compound; symmetry; theory; average nearest-neighbor distance around Ga (CN = 12) [Å]
orthorhombic La₃Pt₃InGa₂; Amm2; r2SCAN; 3.133